First-principles data

Formula  Space group  System  Method  Remark  Result
triclinic Ba8SiGeBr8  No. 2  -  r²SCAN  -  cell volume per atom 43.9 Å³/atom
TiAu2  I4/mmm  (101) surface, 9.5 Å film  HISS  doubtful: it includes the strain energy of another functional's geometry  specific surface energy 1.94 J/m2
trigonal SbTe  No. 164  Sb-site Cd (site 1 of 3), 1 in 18  SOGGA  -  computed HOMO-LUMO gap 0.000 eV
In5Ga2P3As4  Cm  neutral In vacancy (site 3 of 5), 42-atom cell, from the pure elements  r²SCAN  doubtful  ΔEf 4.25 eV